Task: estimate the r²SCAN+U result for cubic Al₂Cu₃O₁₂W₂ (space group Pn3̄).
Answer: shear modulus 128 GPa and Young's modulus 325 GPa

Task: estimate the r2SCAN result for tetragonal CrMn₄Si₂ (space group P4/nmm).
Answer: formation energy -0.23 eV per atom

Task: estimate the RPBE result for monoclinic Ag₃₀Cu₄I₃₂Te₃(001) surface (space group P2) (slab: large).
Answer: adsorption energy of H by RPBE 0.86 eV, adsorption energy of CO by RPBE -0.47 eV and adsorption energy of H less that of CO by RPBE 1.33 eV

Q: What does HSE06 give for tetragonal BaCaF₅LuN₂O₂Si₂ (space group I4̄)?
A: The calculated band gap is 2.55 eV.

Q: What does r2SCAN give for NaGdBr4 (space group P2/c)?
A: The density is 4.18 g/cm³, the energy above competing phases is 10 meV/atom and the cohesive energy is 3.74 eV/atom.

Q: What does r²SCAN+rVV10 give for cubic AcSb (space group Fm3̄m)?
A: The density is 7.46 g/cm³, the energy above competing phases is -331 meV/atom and the cohesive energy is 4.82 eV/atom.

Q: What does r2SCAN give for orthorhombic CaSnSr (space group Pnma)?
A: The electronic permittivity by r2SCAN is 13.05.

Task: estimate the GW (G₀W₀@r²SCAN) result for orthorhombic N₈Si₇ (space group Imm2).
Answer: calculated band gap 3.75 eV

Task: estimate the r2SCAN result for cubic GaMo₄S₈ (remark: the magnetic order is undecided).
Answer: largest atomic moment 0.18 μB, magnetisation 0.05 T and lead of parallel spins over the best other order 1 meV per magnetic atom

Q: What does r2SCAN give for tetragonal MnNdO₆Ti₂ (space group P4₂/nmc)?
A: The bulk modulus is 207 GPa.

Q: What does r2SCAN give for the (011) surface of Sr2NiO4 (space group Pnma) (remark: perhaps lowered by a distortion)?
A: The surface energy is 0.77 J/m².

Task: estimate the r²SCAN+U result for monoclinic LuO₅W (space group C2/c).
Answer: volume 18.0 Å³ per atom

Q: What does r2SCAN give for monoclinic LaLiO₆SrTe(011) surface (space group Pc)?
A: The surface energy is 0.88 J/m².

Task: estimate the r²SCAN+rVV10 result for the (010) surface of Ag2Nb3O7F3 (space group Cc).
Answer: semilocal electron affinity 5.03 eV and semilocal ionisation energy 6.97 eV

Q: What does r²SCAN+rVV10 give for hexagonal In₃K₃Rh₉Sn₈ (space group P6̄m2)?
A: The net magnetic moment is 0.00 μB per atom.

Q: What does r²SCAN+rVV10 give for orthorhombic Li₂Se₂Zn (space group Pmm2)?
A: The density is 4.04 g/cm³, the energy above competing phases is 37 meV/atom and the cohesive energy is 3.21 eV/atom.

Q: What does r²SCAN+rVV10 give for monoclinic CdCu₂Mg₃Rh₂Sb₄(100) surface (space group Pm)?
A: The surface energy is 1.03 J/m².

Task: estimate the r2SCAN result for KScTe2 (space group I41/amd).
Answer: volume 32.4 Å³ per atom

Q: What does r2SCAN give for orthorhombic CdHg₂S₄Zn(140) surface (space group P222₁)?
A: The surface energy is 0.36 J/m².

Q: What does r2SCAN give for trigonal C₇Si₂Zr₈(0001) surface (space group P3̄m1)?
A: The surface energy is 1.68 J/m².

Task: estimate the r²SCAN+rVV10 result for Rb31Ga(BF4)2Br24Cl6 (space group R3m).
Answer: volume 35.1 Å³ per atom

Task: estimate the r²SCAN+rVV10 result for triclinic Be₈Hg₃₀Se₄₀SnTc (space group P1).
Answer: calculated band gap 0.17 eV

Task: estimate the r²SCAN+rVV10 result for cubic Ca₄Al₆O₁₃ (tetracalcium trialuminate) (space group I4̄3m).
Answer: density-of-states mass of the electrons 0.48 mₑ, density-of-states mass of the holes 32.61 mₑ, electrons' least distance to the next band, among the states near their edge 2.29 eV, electron mass in the lightest direction 0.48 mₑ, electron mass in the heaviest direction 0.48 mₑ and distance from the electrons' edge to the other spin's 0.00 eV

Q: What does r2SCAN give for orthorhombic Ba₂HgO₃ (space group Immm)?
A: The formation energy is -2.00 eV per atom.